First-principles data

Within r2SCAN meta-GGA, NaFeIO6 [P312, trigonal] is found to have a net spin moment of 0.22 μB per atom.

Within r2SCAN+U+rVV10, Tl2Hg2NiCl8 [C2/m, monoclinic] is found to have a net spin moment of 0.00 μB per atom.

Within r2SCAN meta-GGA, Ba3Zn3In2 [Cmcm, orthorhombic] is found to have a net spin moment of 0.00 μB per atom.

monoclinic lanthanum vanadium trioxide was studied in r2SCAN+U, where its net spin moment equals 0.00 μB per atom.